Calculated properties

1. clean Ru(0001), reaction [C4H9S]* + AlH3(NMe3) → H* + [C4H9S]AlH2(NMe3) (AlH3(NMe3) = trihydrido(trimethylamine)aluminium) at a full inhibitor layer of butanethiol (bound by BuSH → C4H9S* + ½ H2; 5.7 per nm²), A = 1.57 nm² per cell: optB88-vdW//r2SCAN+rVV10 (remark: not checked against measurements; from a constrained structure, not a true saddle; other bonds change too; the top may be a constrained point on the way into the layer) ΔE‡ relative to the separated reactants 1.98 eV
2. amorphous HfO2 surface with an OH density of 6.7 nm⁻², reaction HfCl4 → HfCl3* + Cl* at a full inhibitor layer of 1,2,4-triazole (bound by triazole + OH* → C2H2N3* + H2O; 4.2 per nm²), A = 1.19 nm² per cell: optB88-vdW//r2SCAN+rVV10 (remark: not checked against measurements; one patch of a glass that a learned potential made) ΔE‡ relative to the separated reactants 0.76 eV, reaction barrier from the adsorbed state 2.21 eV, transition-state energy difference between the inhibited and uninhibited surfaces (inhibited − uninhibited, each at its best site) 2.76 eV, reaction energy before product desorption, relative to the separated reactants -0.10 eV
3. bare TiN(100) slab, reaction [C6H13S]* + Mo(CO)6 → [C6H13S]Mo(CO)5* + CO at a full inhibitor layer of hexanethiol (bound by HexSH → C6H13S* + ½ H2; 5.6 per nm²), less one molecule per cell,, A = 1.78 nm² per cell: optB88-vdW//r2SCAN+rVV10 (remark: not checked against measurements; a higher saddle may lie on the way; from a constrained structure, not a true saddle) ΔE‡ relative to the separated reactants 2.35 eV, reaction barrier from the adsorbed state 3.06 eV
4. amorphous SiO2 surface with an OH density of 4.1 nm⁻², reaction O-H* + MoO2Cl2 → O-MoO2Cl* + HCl at a full inhibitor layer of (dimethylamino)dimethyl(octyl)silane (bound by SiMe2(nOct)(NMe2) + H* → SiC10H23* + C2H7N; 2.8 per nm²), less one molecule per cell,, A = 1.45 nm² per cell: optB88-vdW//r2SCAN+rVV10 (remark: not checked against measurements; one patch of a glass that a learned potential made; the reference layer relaxed to a lower form; the slab has a lower form) ΔE‡ relative to the separated reactants 0.24 eV, reaction barrier from the adsorbed state 0.97 eV, reaction energy before product desorption, relative to the separated reactants 0.12 eV, ΔEr for non-interacting reactants going to non-interacting products 0.13 eV
5. clean W(110), reaction Mo(MeCp)(CO)2(NO) → Mo(MeCp)(CO)2(NO)* (between the inhibitors; Mo(MeCp)(CO)2(NO) = dicarbonyl(methylcyclopentadienyl)(nitrosyl)molybdenum) at a full inhibitor layer of butanethiol (bound by BuSH → C4H9S* + ½ H2; 6.1 per nm²), less one molecule per cell,, A = 1.48 nm² per cell: rev-vdW-DF2//r2SCAN+rVV10 (remark: not checked against measurements; the reference layer relaxed to a lower form; the top may be a constrained point on the way into the layer) ΔE‡ relative to the separated reactants 0.97 eV, reaction barrier from the adsorbed state 1.52 eV
6. clean Cu(110), reaction [C6H5N]H* + Hf(NMe2)4 → [C6H5N]Hf(NMe2)3* + HNMe2 (Hf(NMe2)4 = tetrakis(dimethylamido)hafnium) at a full inhibitor layer of aniline (bound by aniline → C6H6N* + ½ H2; 3.7 per nm²), less one molecule per cell,, A = 1.08 nm² per cell: r2SCAN+rVV10 (remark: not checked against measurements) ΔE‡ relative to the separated reactants -0.55 eV, reaction barrier from the adsorbed state 1.14 eV, reaction energy before product desorption, relative to the separated reactants -0.80 eV, ΔEr for non-interacting reactants going to non-interacting products -0.75 eV